Simulation summary

formula  symmetry  system  method  remark  result
Rb2Li2MgZnSe4  No. 21  -  MACE-MPA-0 (machine-learned potential)  -  bulk modulus B 22 GPa
WPt  No. 51  -  r²SCAN  -  ρ 20.63 g/cm^3; mean NN distance 2.740 angstrom; unit-cell parameter a 4.487 angstrom; lattice parameter b 2.740 angstrom; cell length c 4.961 angstrom; ⟨d_NN⟩ (W site, 12-fold coordination) 2.785 angstrom
Na2SnTeO6  No. 146  -1% uniaxial strain along [0001]  HSE  -  calculated bandgap 4.44 eV
Mo4CuPt3  No. 38  -  HSE  -  calculated bandgap 0.00 eV
Ti3NbAl2Ru6  No. 12  -  r²SCAN  -  ΔE_f -0.81 eV atom⁻¹
ZrTi2Pt3Si3  No. 156  +2% biaxial strain in the (0001) plane  PBEsol0  -  calculated direct gap E_g,dir 2.853 eV
CsNaAuBi  No. 40  -  r2SCAN+D3(BJ)  doubtful: it includes the strain energy of another functional's geometry  ΔE_f -0.41 eV atom⁻¹
BaSrSb2O4Cl2  Amm2  -  MACE-MPA-0 (machine-learned potential)  -  G_H 23.38 GPa; E_VRH 59.02 GPa; highest Γ-point phonon frequency of the simulation cell 579.9 1/cm; ΔH_mix relative to SrSbO2Cl (Cmcm) and BaSbO2Cl (Cmcm) 5.039 meV atom⁻¹; Poisson's ratio (Hill) 0.262; longitudinal sound speed in the polycrystalline material 3.882 km s⁻¹
La2PtAgZn4  Amm2  -  SevenNet-l3i5 (machine-learned potential)  -  bulk modulus B 75 GPa
InAl2PAs2  Immm  -  PET-OMat-S (machine-learned potential)  -  G_H 36.53 GPa; E_VRH 94.26 GPa; Poisson's ratio (Hill) 0.290; longitudinal sound speed in the polycrystalline material 4.985 km s⁻¹; isotropic aggregate V_S 2.710 km s⁻¹; θ_D from elastic constants 334.7 K
NiC2N2SeS  Cm  +3% uniaxial strain along [010], other dimensions held  r²SCAN  -  max. atomic spin moment m_s 1.471 μB
NiCr  No. 51  -  r²SCAN  without LO-TO splitting  highest Γ-point phonon frequency 301 1/cm
BaLa2SnO6  No. 146  -  GGA-PBEsol  -  G_H 34.33 GPa; E_VRH 92.49 GPa; C11 190.5 GPa; C12 114.2 GPa; C13 70.64 GPa
HfGeP  No. 129  -  LDA  doubtful: it includes the strain energy of another functional's geometry  ΔE_f -0.81 eV atom⁻¹
TlMgBiBr6  No. 149  -  LAK  -  ΔE_f -1.33 eV atom⁻¹
ZnSnSb2  I-42d  -3% uniaxial strain along [110]  r²SCAN  without LO-TO splitting  highest Γ-point phonon frequency 206 1/cm